DFT results

Au1 Li1 O2 Te2 Y2 [P4̄m2] (+2.4% [100] uniaxial strain, lateral dimensions fixed) was studied in DFT-r2SCAN, where its elastic strain energy equals 4.940 meV per atom and its uniaxial stress (+ tensile, − compressive) equals 3.253 GPa.
Cd1 Mg1 S1 Te1 [Pmm2] (-0.75% isotropic strain within the (100) plane) was studied in DFT-PBEsol, where its elastic strain energy equals 0.741 meV per atom and its mean biaxial stress (tension positive) equals -0.560 GPa.